Computed values

crystal; space group; system; functional; remark; result
orthorhombic Ga₄SnO₇; Pmn2₁; electron transport; r2SCAN with spin–orbit coupling; -; "Seebeck coefficient (1e+18 cm⁻³ doping, 900 K) -615 μV/K; Seebeck coefficient (1e+19 cm⁻³ doping, 900 K) -417 μV/K; Seebeck coefficient (1e+20 cm⁻³ doping, 900 K) -227 μV/K; Seebeck coefficient (1e+21 cm⁻³ doping, 900 K) -87 μV/K"
monoclinic Li₂P₂S₆; C2/m; electron transport; r2SCAN with spin–orbit coupling; -; "Seebeck coefficient (1e+18 cm⁻³ doping, 900 K) -715 μV/K; Seebeck coefficient (1e+19 cm⁻³ doping, 900 K) -517 μV/K; Seebeck coefficient (1e+20 cm⁻³ doping, 900 K) -321 μV/K; Seebeck coefficient (1e+21 cm⁻³ doping, 900 K) -140 μV/K"
cubic K₂Pt; Fm3̄m; electron transport; r2SCAN with spin–orbit coupling; The undoped crystal's own electrons and holes change the coefficient by 10 μV/K or more up to 10¹⁸ per cm³ at 900 K, and the second set's often at heavier doping and lower temperature too. Those values hang on the gap, and on giving electrons and holes the same relaxation time. HSE06 gives these bands a gap of 1.79 eV; "Seebeck coefficient (1e+18 cm⁻³ doping, 900 K) -621 μV/K; Seebeck coefficient (1e+19 cm⁻³ doping, 900 K) -479 μV/K; Seebeck coefficient (1e+20 cm⁻³ doping, 900 K) -287 μV/K; Seebeck coefficient (1e+21 cm⁻³ doping, 900 K) -125 μV/K"
ScInF6; R-3; holes; HSE06 with spin–orbit coupling; The holes are so heavy that they may hop rather than move in bands, which the calculation assumes; "Seebeck coefficient (1e+18 cm⁻³ doping, 900 K) 931 μV/K; Seebeck coefficient (1e+19 cm⁻³ doping, 900 K) 733 μV/K; Seebeck coefficient (1e+20 cm⁻³ doping, 900 K) 534 μV/K; Seebeck coefficient (1e+21 cm⁻³ doping, 900 K) 336 μV/K"
C2H6KN4O4P; Fdd2; holes; r2SCAN with spin–orbit coupling; The holes are so heavy that they may hop rather than move in bands, which the calculation assumes; "Seebeck coefficient (1e+18 cm⁻³ doping, 900 K) 831 μV/K; Seebeck coefficient (1e+19 cm⁻³ doping, 900 K) 632 μV/K; Seebeck coefficient (1e+20 cm⁻³ doping, 900 K) 434 μV/K; Seebeck coefficient (1e+21 cm⁻³ doping, 900 K) 233 μV/K"
orthorhombic Cs₂LiAsO₄; Cmc2₁; electron transport; r2SCAN with spin–orbit coupling; -; "Seebeck coefficient (1e+18 cm⁻³ doping, 900 K) -533 μV/K; Seebeck coefficient (1e+19 cm⁻³ doping, 900 K) -337 μV/K; Seebeck coefficient (1e+20 cm⁻³ doping, 900 K) -155 μV/K"
monoclinic RbH₂PO₄·H₂O; P2₁/c; valence-band holes; HSE06 with spin–orbit coupling; The holes are so heavy that they may hop rather than move in bands, which the calculation assumes; "Seebeck coefficient (1e+18 cm⁻³ doping, 900 K) 885 μV/K; Seebeck coefficient (1e+19 cm⁻³ doping, 900 K) 687 μV/K; Seebeck coefficient (1e+20 cm⁻³ doping, 900 K) 488 μV/K; Seebeck coefficient (1e+21 cm⁻³ doping, 900 K) 290 μV/K"
chalcopyrite-ordered InGaAs₂; -; valence-band holes; HSE06 with spin–orbit coupling; -; "Seebeck coefficient (1e+18 cm⁻³ doping, 900 K) 576 μV/K; Seebeck coefficient (1e+19 cm⁻³ doping, 900 K) 420 μV/K; Seebeck coefficient (1e+20 cm⁻³ doping, 900 K) 236 μV/K; Seebeck coefficient (1e+21 cm⁻³ doping, 900 K) 104 μV/K"
monoclinic Ag₃P₁₁; Cm; electron transport; HSE06 with spin–orbit coupling; -; "Seebeck coefficient (1e+18 cm⁻³ doping, 900 K) -697 μV/K; Seebeck coefficient (1e+19 cm⁻³ doping, 900 K) -499 μV/K; Seebeck coefficient (1e+20 cm⁻³ doping, 900 K) -303 μV/K; Seebeck coefficient (1e+21 cm⁻³ doping, 900 K) -120 μV/K"
monoclinic BiInO₄; P2/c; electron transport; HSE06 with spin–orbit coupling; -; "Seebeck coefficient (1e+18 cm⁻³ doping, 900 K) -410 μV/K; Seebeck coefficient (1e+19 cm⁻³ doping, 900 K) -221 μV/K; Seebeck coefficient (1e+20 cm⁻³ doping, 900 K) -77 μV/K"
tetragonal Zr₂Pd₂AlSb; I4̄2d; valence-band holes; HSE06 with spin–orbit coupling; -; "Seebeck coefficient (1e+18 cm⁻³ doping, 900 K) -209 μV/K; Seebeck coefficient (1e+19 cm⁻³ doping, 900 K) 358 μV/K; Seebeck coefficient (1e+20 cm⁻³ doping, 900 K) 396 μV/K; Seebeck coefficient (1e+21 cm⁻³ doping, 900 K) 202 μV/K"
monoclinic BiInTe₃; P2₁/m; valence-band holes; HSE06 with spin–orbit coupling; -; "Seebeck coefficient (1e+18 cm⁻³ doping, 900 K) -74 μV/K; Seebeck coefficient (1e+19 cm⁻³ doping, 900 K) -30 μV/K; Seebeck coefficient (1e+20 cm⁻³ doping, 900 K) 200 μV/K; Seebeck coefficient (1e+21 cm⁻³ doping, 900 K) 112 μV/K"
rhombohedral silver orthoborate (Ag₃BO₃); R3̄c; electron transport; HSE06 with spin–orbit coupling; -; "Seebeck coefficient (1e+18 cm⁻³ doping, 900 K) -568 μV/K; Seebeck coefficient (1e+19 cm⁻³ doping, 900 K) -371 μV/K; Seebeck coefficient (1e+20 cm⁻³ doping, 900 K) -184 μV/K"
monoclinic BaAgAuGeSe₄; C2; valence-band holes; HSE06 with spin–orbit coupling; -; "Seebeck coefficient (1e+18 cm⁻³ doping, 900 K) 469 μV/K; Seebeck coefficient (1e+19 cm⁻³ doping, 900 K) 317 μV/K; Seebeck coefficient (1e+20 cm⁻³ doping, 900 K) 139 μV/K"
trigonal SrCaMgF₆; P3̄1c; valence-band holes; HSE06 with spin–orbit coupling; The holes are so heavy that they may hop rather than move in bands, which the calculation assumes; "Seebeck coefficient (1e+18 cm⁻³ doping, 900 K) 924 μV/K; Seebeck coefficient (1e+19 cm⁻³ doping, 900 K) 726 μV/K; Seebeck coefficient (1e+20 cm⁻³ doping, 900 K) 527 μV/K; Seebeck coefficient (1e+21 cm⁻³ doping, 900 K) 328 μV/K"
In2Te2Se; I41md; electrons; HSE06 with spin–orbit coupling; -; "Seebeck coefficient (1e+18 cm⁻³ doping, 900 K) -656 μV/K; Seebeck coefficient (1e+19 cm⁻³ doping, 900 K) -459 μV/K; Seebeck coefficient (1e+20 cm⁻³ doping, 900 K) -270 μV/K; Seebeck coefficient (1e+21 cm⁻³ doping, 900 K) -107 μV/K"
monoclinic CuSnSbSe₃; P2₁/m; electron transport; HSE06 with spin–orbit coupling; -; "Seebeck coefficient (1e+18 cm⁻³ doping, 900 K) -88 μV/K; Seebeck coefficient (1e+19 cm⁻³ doping, 900 K) -406 μV/K; Seebeck coefficient (1e+20 cm⁻³ doping, 900 K) -298 μV/K; Seebeck coefficient (1e+21 cm⁻³ doping, 900 K) -120 μV/K"
In2AlSb3; I-4m2; holes; HSE06 with spin–orbit coupling; -; "Seebeck coefficient (1e+18 cm⁻³ doping, 900 K) 499 μV/K; Seebeck coefficient (1e+19 cm⁻³ doping, 900 K) 371 μV/K; Seebeck coefficient (1e+20 cm⁻³ doping, 900 K) 192 μV/K; Seebeck coefficient (1e+21 cm⁻³ doping, 900 K) 70 μV/K"
Li7NbO6; R3; holes; r2SCAN with spin–orbit coupling; -; "Seebeck coefficient (1e+18 cm⁻³ doping, 900 K) 855 μV/K; Seebeck coefficient (1e+19 cm⁻³ doping, 900 K) 656 μV/K; Seebeck coefficient (1e+20 cm⁻³ doping, 900 K) 459 μV/K; Seebeck coefficient (1e+21 cm⁻³ doping, 900 K) 268 μV/K"
tetragonal Cd₄BeTe₅; I4̄; electron transport; r2SCAN with spin–orbit coupling; -; "Seebeck coefficient (1e+18 cm⁻³ doping, 900 K) -374 μV/K; Seebeck coefficient (1e+19 cm⁻³ doping, 900 K) -190 μV/K; Seebeck coefficient (1e+20 cm⁻³ doping, 900 K) -80 μV/K"
rhombohedral Mg₂TeS; R3m; electron transport; r2SCAN with spin–orbit coupling; -; "Seebeck coefficient (1e+18 cm⁻³ doping, 900 K) -472 μV/K; Seebeck coefficient (1e+19 cm⁻³ doping, 900 K) -278 μV/K; Seebeck coefficient (1e+20 cm⁻³ doping, 900 K) -120 μV/K"
beta-digallium triselenide; Cc; valence-band holes; r2SCAN with spin–orbit coupling; -; "Seebeck coefficient (1e+18 cm⁻³ doping, 900 K) 696 μV/K; Seebeck coefficient (1e+19 cm⁻³ doping, 900 K) 498 μV/K; Seebeck coefficient (1e+20 cm⁻³ doping, 900 K) 304 μV/K; Seebeck coefficient (1e+21 cm⁻³ doping, 900 K) 130 μV/K"
orthorhombic BaCu₂SiS₄; I222; electron transport; r2SCAN with spin–orbit coupling; -; "Seebeck coefficient (1e+18 cm⁻³ doping, 900 K) -564 μV/K; Seebeck coefficient (1e+19 cm⁻³ doping, 900 K) -368 μV/K; Seebeck coefficient (1e+20 cm⁻³ doping, 900 K) -191 μV/K; Seebeck coefficient (1e+21 cm⁻³ doping, 900 K) -78 μV/K"
ZnSc₂S₄ thiospinel; -; electron transport; HSE06 with spin–orbit coupling; -; "Seebeck coefficient (1e+18 cm⁻³ doping, 900 K) -492 μV/K; Seebeck coefficient (1e+19 cm⁻³ doping, 900 K) -297 μV/K; Seebeck coefficient (1e+20 cm⁻³ doping, 900 K) -127 μV/K"